Calculated properties

HSE06 at r2SCAN's lattice predicts that B on Mg's site next to N on O's site in MgO (Fm-3m) (charge 0, Cs symmetry) has a bond length r(B–N) in the defect centre of 1.412 angstrom.